Simulation summary

[r2SCAN] PbCuLa3S7 (P6_3): elastic constant C13 = 45.65 GPa, elastic constant C33 = 43.58 GPa, elastic constant C44 = 29.67 GPa, Poisson's ratio (Hill average) = 0.313, longitudinal speed of sound in a polycrystal = 3.834 km/s, transverse speed of sound in a polycrystal = 1.999 km/s
[HSE06] lead zirconate (R-3) (remark: doubtful: it relaxed to a cell whose proportions differ from the given one's by over 8%): theoretical smallest direct gap = 4.894 eV, hole mass (harmonic mean over directions) = 0.676 m_e
[M06-SX] CrAg2S2F (P-3m1), UUDD spin arrangement: largest spin moment on one atom = 3.124 μB, energy relative to the parallel start = 46.11 meV per Cr atom
[r2SCAN] AuNaS (P6_3/mmc) (remark: doubtful: the cell is unstable against strain in DFT): elastic constant C11 = -16.88 GPa, elastic constant C12 = 226.0 GPa, elastic constant C13 = 16.62 GPa, elastic constant C33 = 40.67 GPa, elastic constant C44 = 9.78 GPa